Q: What does r²SCAN give for K2NpPuN4 (P2/m)?
A: The magnetisation is 0.43 T.

Task: estimate the r²SCAN result for Zr4Rh3Au (Imm2).
Answer: plasma frequency 3.79 eV, rms Fermi velocity 3.60 ×10⁵ m/s, resistivity times mean free path 13.2 ×10⁻¹⁶ Ω m², lowest plasma frequency 3.11 eV, highest plasma frequency 4.25 eV and resistivity times mean free path along best axis 11.4 ×10⁻¹⁶ Ω m²